Task: estimate the HSE03 result for the Ti_{Nb} defect in TaNbWCo9 (No. 5) (1/4 substitution).
Answer: density of states N(E) averaged over approximately E_F ± 0.4 eV 0.502 states/eV per atom

Q: What does B3LYP give for Cs2TeO2F4 (No. 12)?
A: The theoretical maximum gap around the Fermi energy is 5.333 eV and the theoretical energy gap between occupied and unoccupied states is 5.333 eV.

Task: estimate the r²SCAN+D3(BJ) result for the Te_{Se} defect (3-fold site) in TiSe5 (No. 63) (x_Te = 3.33%).
Answer: lattice parameter a 3.572 Å, length of lattice vector b 13.49 Å, c-axis lattice parameter 12.17 Å, ⟨d_NN⟩ (dopant site, 3-fold coordination) 2.710 Å and relative change in mean atomic volume 1.072 %

Q: What does HSE06 hybrid DFT give for the V_{Ca}^{×} defect in ordered CaPt2Ga1.5Al0.5 (No. 115) (30-atom host supercell, chemical potentials taken from the elemental phases) (remark: doubtful: it includes the strain energy of another functional's geometry)?
A: The E_form is 3.22 eV.

Task: estimate the DFT (PBEsol) result for the (100) surface plane of CoCrAs2 (No. 31) (10.4 Å thin film).
Answer: density of states N(E) averaged over approximately E_F ± 0.2 eV 0.690 states/eV per atom, spin polarisation in the vicinity of the Fermi level 4.32 % and maximum spin magnetic moment on a single atom 2.781 μ_B

Q: What does r²SCAN+SOC give for the Ge_{P} defect in BaGaP2O8 (No. 12) (1/6 substitution)?
A: The density of states N(E) averaged over approximately E_F ± 0.4 eV is 0.756 states/eV per atom.

Task: estimate the DFT (PBEsol) result for the (001) surface plane of Hf2Pt3 (No. 139) (7.3 Å thin film) (remark: doubtful).
Answer: WF 5.25 eV

Q: What does PET-OMat-S (machine-learned potential) give for Fe2ZnAl (No. 123)?
A: The polycrystalline shear modulus in the Voigt-Reuss-Hill approximation is 49.43 GPa, the Young's modulus E in the Hill approximation is 132.2 GPa, the elastic stiffness coefficient c11 is 167.0 GPa, the elastic stiffness coefficient c12 is 148.5 GPa, the elastic stiffness coefficient c13 is 107.5 GPa and the elastic stiffness coefficient c33 is 164.5 GPa.